formula  space group  case  theory  remark  result
PtLi7  Fm-3m  +3% biaxial strain in the (001) plane  DFT (LDA)  doubtful: the k-mesh, or the interpolation on it, may be too coarse  DOS within ~0.2 eV of E_F 0.356 states/eV per atom
Zr6CrAs2  P-62m  at 15 GPa  DFT-r2SCAN  -  DOS within ~0.2 eV of E_F 0.683 states/eV per atom
Pt2In  No. 194  (0001) in-plane biaxial strain of +1%  DFT-r2SCAN  -  DOS within ~0.2 eV of E_F 0.299 states/eV per atom; total energy per atom referenced to zero strain 4.278 meV/atom; average of the two in-plane principal stresses (tension taken as positive) 3.952 GPa
Ba2RuCoO6  Fm-3m  -  TM  -  DOS within ~0.2 eV of E_F 0.834 states/eV per atom; spin polarization near the Fermi level 12.03 %; largest local spin magnetic moment μ_spin 2.830 μ_B
gallium arsenide  No. 10  -  DFT-HSE06  -  DOS within ~0.2 eV of E_F 0.383 states/eV per atom; mean carrier speed at the Fermi energy 14.49 10⁵ m/s
LiBi  No. 166  -  TPSS  -  DOS within ~0.2 eV of E_F 0.359 states/eV per atom; mean carrier speed at the Fermi energy 9.753 10⁵ m/s
Pt7Cu  Fm-3m  at 5 GPa  rMS-RPBEl  -  DOS within ~0.2 eV of E_F 1.085 states/eV per atom
Hf5Tl2N3  No. 166  -  SOGGA  -  DOS within ~0.2 eV of E_F 0.367 states/eV per atom
Hf2Pt2Co2ZnGa  No. 115  -  DFT-r2SCAN  -  DOS within ~0.2 eV of E_F 0.233 states/eV per atom; spin polarization near the Fermi level 95.36 %; largest local spin magnetic moment μ_spin 1.564 μ_B
CaAuAs  P-6m2  -2.4% uniaxial strain along [1-100]  DFT-HSE06  -  DOS within ~0.2 eV of E_F 0.171 states/eV per atom; mean carrier speed at the Fermi energy 5.954 10⁵ m/s
Sc4Al2O  I4/mmm  -  DFT-r2SCAN  doubtful: the average over energy may be far from the value at the Fermi level itself, and can even change the other way  DOS within ~0.2 eV of E_F 0.374 states/eV per atom
Pd2Al  No. 12  -  DFT-PBEsol  -  DOS within ~0.2 eV of E_F 0.271 states/eV per atom; G_VRH 59.39 GPa; VRH-averaged elastic modulus E 160.5 GPa; ν (Hill average) 0.352; polycrystalline longitudinal elastic wave velocity v_l 5.276 km s⁻¹; S-wave velocity of the polycrystalline material 2.524 km s⁻¹
Pt7Pb  No. 225  (110) in-plane biaxial strain of +2%  vdW-DF  doubtful: the average over energy may be far from the value at the Fermi level itself, and can even change the other way  DOS within ~0.2 eV of E_F 1.167 states/eV per atom
Y5AuIn4  No. 123  -  BLYP  -  DOS within ~0.2 eV of E_F 0.700 states/eV per atom
CaAu4Ag2  I4/mmm  -  DFT-PBEsol  -  DOS within ~0.2 eV of E_F 0.326 states/eV per atom
CrCo2Zn3  No. 65  -  BEEF-vdW  -  DOS within ~0.2 eV of E_F 0.863 states/eV per atom; spin polarization near the Fermi level -29.31 %; largest local spin magnetic moment μ_spin 2.527 μ_B
Sc4ZrN5  No. 87  (100) in-plane biaxial strain of +1%  r2SCAN+SOC  -  DOS within ~0.2 eV of E_F 0.145 states/eV per atom
In3GaN3Sb  No. 156  +1.5% strain along the [0001] axis, no transverse cell relaxation  rev-vdW-DF2  -  DOS within ~0.2 eV of E_F 0.221 states/eV per atom; total energy per atom referenced to zero strain 0.536 meV/atom; σ (uniaxial, tension positive) 0.778 GPa
W3As4  No. 139  keeping the W3Si4 lattice  DFT-r2SCAN  -  DOS within ~0.2 eV of E_F 0.437 states/eV per atom
NbSSe  No. 156  keeping the MoSSe lattice  r2SCAN+D3(BJ)  -  DOS within ~0.2 eV of E_F 0.847 states/eV per atom
La4Ru4AlGa  No. 5  (100) in-plane biaxial strain of +1.2%  DFT-HSE06  -  DOS within ~0.2 eV of E_F 0.290 states/eV per atom; total energy per atom referenced to zero strain 1.915 meV/atom; average of the two in-plane principal stresses (tension taken as positive) 1.215 GPa
Ag5Sn2  P-1  -  DFT-HSE06  -  DOS within ~0.2 eV of E_F 0.250 states/eV per atom
ordered Zr0.5Ti0.5Pd  No. 123  (001) in-plane biaxial strain of -1%  DFT-r2SCAN  -  DOS within ~0.2 eV of E_F 0.844 states/eV per atom; mean carrier speed at the Fermi energy 4.004 10⁵ m/s; total energy per atom referenced to zero strain 1.940 meV/atom; average of the two in-plane principal stresses (tension taken as positive) -1.863 GPa
V2Nb7  No. 12  P = 2 GPa  DFT (LDA)  -  DOS within ~0.2 eV of E_F 1.601 states/eV per atom
1T-titanium ditelluride  No. 164  (11-20) in-plane biaxial strain of -3%  rVV10  -  DOS within ~0.2 eV of E_F 0.514 states/eV per atom; mean carrier speed at the Fermi energy 3.853 10⁵ m/s; total energy per atom referenced to zero strain 12.91 meV/atom; average of the two in-plane principal stresses (tension taken as positive) -2.528 GPa
Hf4SiC5  R3m  -  MS1  -  DOS within ~0.2 eV of E_F 0.482 states/eV per atom
Sc4P3S  No. 65  under biaxial strain of +1.6% in the (100) plane, other dimensions fixed  DFT-r2SCAN  -  DOS within ~0.2 eV of E_F 0.223 states/eV per atom; total energy per atom referenced to zero strain 7.333 meV/atom; average of the two in-plane principal stresses (tension taken as positive) 3.793 GPa
WSnTe4  Cm  -  r2SCAN+SOC  -  DOS within ~0.2 eV of E_F 0.532 states/eV per atom
Ti7Mn2  No. 12  (001) in-plane biaxial strain of +0.8%  vdW-DF-C09  -  DOS within ~0.2 eV of E_F 1.048 states/eV per atom
AuGe4  No. 68  (010) in-plane biaxial strain of +2.4%  DFT-r2SCAN  -  DOS within ~0.2 eV of E_F 0.375 states/eV per atom
strontium copper oxychloride  No. 139  +3% [110] uniaxial strain  DFT-r2SCAN  -  DOS within ~0.2 eV of E_F 0.129 states/eV per atom; total energy per atom referenced to zero strain 7.046 meV/atom; σ (uniaxial, tension positive) 4.328 GPa
Ba3Zn2Sn2Pb2  No. 8  -  DFT-r2SCAN  -  DOS within ~0.2 eV of E_F 0.235 states/eV per atom